First-principles data

* beta-MoNi$_{4}$: r2SCAN density of states within about 0.2 eV of the Fermi level 0.982 states/eV per atom, Drude plasma energy (mean over directions) 3.247 eV, Drude plasma energy (along c) 3.796 eV, resistivity times mean free path, ρλ (mean over directions) 11.01 10⁻¹⁶ Ω m², resistivity times mean free path, ρλ (in the basal plane) 12.54 10⁻¹⁶ Ω m², resistivity times mean free path, ρλ (along c) 8.839 10⁻¹⁶ Ω m²